Computed values

rock-salt lithium hydride (-3% isotropic strain within the (111) plane) was studied in DFT-PBEsol, where its minimum optical phonon frequency ω_min at the Γ point (imaginary modes negative) equals 686.2 cm-1 and its ε_∞ (isotropic average) equals 4.851. When unstrained LiH (Fm-3m) is measured, the electronic permittivity is 3.6 (table mostly at 300 K).
K2AgGaH6 in Fm-3m was studied in MACE-MPA-0 (machine-learned potential), where its minimum optical phonon frequency ω_min at the Γ point (imaginary modes negative) equals 77.41 cm-1.
PbCaHf2O6 in Pmm2 was studied in SevenNet-0 (machine-learned potential), where its minimum optical phonon frequency ω_min at the Γ point (imaginary modes negative) equals -111.5 cm-1.
tetragonal cesium superoxide in I4/mmm (under an applied pressure of 2 GPa) was studied in MACE-MPA-0 (machine-learned potential), where its minimum optical phonon frequency ω_min at the Γ point (imaginary modes negative) equals 125.1 cm-1.